HSE06+D3 run on In₂TeSe₂ in R3̄m finished: calculated density = 6.66 g/cm3, energy relative to competing phases = 28 meV per atom
an optimally tuned hybrid (PBE-based) run on MgSi₄C₄O in P3m1 finished: min. direct gap minus Eg (optimally tuned hybrid DFT) = 1.08 eV, tuned fraction of short-range exact exchange = 26.2 %, WF spread Ω for the orbital used to tune the hybrid = 1.99 Å²
HSE06 run on Ba₂PO₄I in Pbcm finished: theoretical Eg^dir = 5.29 eV
r2SCAN run on Cs₅Rb₁₀Cu₁₅SbO₄₀As₉ in Cm (remark: the magnetic order is undecided) finished: largest local moment = 0.43 μB, μ_0M_s = 0.02 T, energy gain of the FM state over the most stable alternative spin configuration = 0.0 meV per magnetic atom
r2SCAN run on TiSc₃C₂ in R3̄m finished: largest local moment = 0.45 μB, μ_0M_s = 0.00 T, Fermi-level spin polarization magnitude = 0.00 %, energy gain of the FM state over the most stable alternative spin configuration = -31 meV per magnetic atom
r2SCAN+rVV10 run on SnHoNaGeTe₄ in P2/m finished: V/N = 30.5 Å³ per atom
PBEsol run on LiCsB₂C₁₄ in Amm2 finished: calculated density = 2.54 g/cm3, energy relative to competing phases = 26 meV per atom, electronic density of states at the Fermi level N(EF) = 0.01 per eV per atom
PBEsol run on Bi2Al4O9 in Pbam, (010) surface finished: surface energy σ = 0.82 J/m2
r2SCAN+rVV10 run on TaIn₄Ni₈Te₈ in P6₃/mmc finished: net spin moment = 0.00 μ_B/atom
r2SCAN run on Ti₃MnO₆ in R3 finished: formation energy per atom = -2.98 eV atom⁻¹
rev-vdW-DF2 run on GeMo₂Te₄Cl₂ in P3̄m1 finished: V/N = 25.7 Å³ per atom
r2SCAN+rVV10 run on VO₁₀N₃ in P2₁/c finished: rigidity modulus = 5 GPa, Young's modulus E = 14 GPa